First-principles data

Q: What does DFT-PBEsol give for As substituting for O (next to 1 Ga and 1 Ta) in Ba4GaTaO8 (space group Cmmm) (1 in 24)?
A: The net spin moment of the cell is 1 μB and the largest spin moment on one atom is 0.321 μB.

Task: estimate the DFT (r2SCAN) result for a W-for-Mo substitution in TiVMo2O10 (space group #75) (1 of 4 replaced).
Answer: net spin moment of the cell 1.999 μB and largest spin moment on one atom 0.951 μB

Task: estimate the DFT-PBEsol result for a Cl-for-S substitution in CsCeS2 (space group #166) (1 of 14 replaced) (remark: doubtful: the moment doesn't fit the electron count, so bands are partly filled on this k-mesh).
Answer: net spin moment of the cell 7.762 μB and largest spin moment on one atom 0.983 μB

Task: estimate the DFT (LDA) result for Sn substituting for Mo in 2H-MoSe2 (space group P63/mmc) (1 in 8) (remark: doubtful: the moment doesn't fit the electron count, so bands are partly filled on this k-mesh).
Answer: net spin moment of the cell 1.131 μB and largest spin moment on one atom 0.228 μB

Task: estimate the PBEsol+SOC result for a N-for-Se substitution (site 1 of 4) in W2CrSe4Te2 (space group #156) (1 of 16 replaced) (remark: doubtful).
Answer: net spin moment of the cell 0.001 μB and largest spin moment on one atom 0.001 μB

Task: estimate the DFT-PBEsol result for a neutral Zn vacancy defect (site 4 of 5) in Cd5Zn5S8Se2 (space group #8) (40-atom supercell) (remark: doubtful).
Answer: net spin moment of the cell 0.453 μB and largest spin moment on one atom 0.054 μB

Q: What does hybrid DFT (HSE06) give for a Ru-for-In substitution in roquesite (CuInS2) (1 of 8 replaced)?
A: The net spin moment of the cell is 1 μB and the largest spin moment on one atom is 0.823 μB.

Q: What does DFT-PBEsol give for a neutral Ni vacancy (next to 9 Ni and 3 Sn) in Ni5Sn (space group R32) (24-atom cell) (remark: doubtful)?
A: The net spin moment of the cell is 1.131 μB.

Q: What does r2SCAN+D3(BJ) give for a Zr-for-Ga substitution in zincblende GaSb (1 of 16 replaced)?
A: The net spin moment of the cell is 0.999 μB and the largest spin moment on one atom is 0.540 μB.

Q: What does DFT-PBEsol give for Ga substituting for Zn in MgZnS2 (space group P-4m2) (1 in 8)?
A: The net spin moment of the cell is 0.926 μB and the largest spin moment on one atom is 0.225 μB.

Task: estimate the r2SCAN0 result for Ru substituting for Cu in stannite Cu2CdGeSe4 (space group I-42m) (6.25% Ru).
Answer: net spin moment of the cell 3 μB and largest spin moment on one atom 1.610 μB

Task: estimate the optPBE-vdW result for Ru substituting for Ta in M-YTaO4 (space group C2/c) (1 in 4).
Answer: net spin moment of the cell 3 μB and largest spin moment on one atom 1.865 μB

Task: estimate the revPBE0 result for a Rb-for-Ba substitution in orthorhombic perovskite BaTiO3 (1 of 8 replaced) (remark: doubtful).
Answer: net spin moment of the cell 1 μB

Q: What does DFT (r2SCAN) give for O substituting for N in Ca2NiN2 (space group I4/mmm) (1 in 12)?
A: The net spin moment of the cell is 1 μB and the largest spin moment on one atom is 1.124 μB.

Q: What does rev-vdW-DF2 give for a neutral Cl vacancy defect (site 2 of 2) in ScAlCl6 (space group #146) (32-atom supercell)?
A: The net spin moment of the cell is 0.999 μB and the largest spin moment on one atom is 0.317 μB.

Task: estimate the PBEsol+SOC result for a Na-for-Ba substitution in Ba3W2O9 (space group #167) (1 of 6 replaced).
Answer: net spin moment of the cell 0.999 μB, largest spin moment on one atom 0.502 μB and largest orbital moment on one atom, in size 0.010 μB

Q: What does DFT-PBEsol give for a Bi-for-Ge substitution in ordered Ge1.5Si1.5N4 (space group #146) (1 of 6 replaced)?
A: The net spin moment of the cell is 0.925 μB and the largest spin moment on one atom is 0.183 μB.

Q: What does DFT (r2SCAN) give for a neutral In vacancy (site 1 of 3) in Sc2In3N5 (space group R3m) (30-atom cell)?
A: The net spin moment of the cell is 3 μB and the largest spin moment on one atom is 0.790 μB.

Q: What does DFT-PBEsol give for a neutral native Ag interstitial in CsAg3F6 (space group #1) (30-atom supercell) (remark: doubtful: the moment doesn't fit the electron count, so bands are partly filled on this k-mesh)?
A: The net spin moment of the cell is 0.657 μB and the largest spin moment on one atom is 0.251 μB.

Q: What does DFT (LDA) give for a N-for-S substitution in ordered Cs2S0.5Se0.5 (space group #166) (1 of 4 replaced)?
A: The net spin moment of the cell is 1 μB and the largest spin moment on one atom is 1.087 μB.

Task: estimate the DFT-PBEsol result for P substituting for O in NiAs-type BaO (space group P63/mmc) (1 in 24).
Answer: net spin moment of the cell 1 μB

Task: estimate the MVS result for a Sn-for-Sb substitution in SrCaSb (space group #139) (1 of 10 replaced).
Answer: net spin moment of the cell 1.002 μB and largest spin moment on one atom 0.017 μB

Task: estimate the DFT-PBEsol result for Sn substituting for Nb (site 2 of 2) in Nb2MoO8 (space group P1) (1 in 6) (remark: doubtful).
Answer: net spin moment of the cell 0.166 μB and largest spin moment on one atom 0.028 μB

Q: What does vdW-DF2 give for a neutral Se vacancy defect (site 7 of 8) in Sn4PtS2Se8 (space group #156) (45-atom supercell)?
A: The net spin moment of the cell is 0.000 μB and the largest spin moment on one atom is 0.001 μB.

Task: estimate the mBEEF result for a Ta-for-Y substitution in YAP (YAlO3) (1 of 8 replaced).
Answer: net spin moment of the cell 1.999 μB and largest spin moment on one atom 1.471 μB

Q: What does DFT-PBEsol give for Mg substituting for Sn in chalcopyrite ZnSnP2 (space group I-42d) (1 in 10) (remark: doubtful)?
A: The net spin moment of the cell is 0.438 μB and the largest spin moment on one atom is 0.024 μB.

Task: estimate the MS-PBEl result for a Li-for-Sn substitution in 4H-SnS2 (1 of 8 replaced).
Answer: net spin moment of the cell 3.001 μB and largest spin moment on one atom 0.304 μB

Task: estimate the DFT-PBEsol result for a Fe-for-Ge substitution (site 3 of 3) in CaGeO3 wollastonite (1 of 6 replaced).
Answer: net spin moment of the cell 4 μB and largest spin moment on one atom 2.781 μB

Task: estimate the PBEsol+D3(BJ) result for a Cd-for-In substitution in InGaS3 (space group #169) (1 of 6 replaced).
Answer: net spin moment of the cell 1 μB and largest spin moment on one atom 0.261 μB

Q: What does DFT-PBEsol give for a Bi-for-vanadium substitution in zircon GdVO4 (1 of 6 replaced)?
A: The net spin moment of the cell is 42 μB and the largest spin moment on one atom is 6.884 μB.

Task: estimate the DFT-PBEsol result for a Lu-for-Ba substitution in Ba2LaRuO6 (space group #2) (with 25% lutetium) (remark: not the ground state).
Answer: net spin moment of the cell 5 μB

Q: What does DFT (r2SCAN) give for a Sn-for-Sc substitution in KScTi2O6 (space group #15) (1 of 4 replaced)?
A: The net spin moment of the cell is 1 μB and the largest spin moment on one atom is 0.141 μB.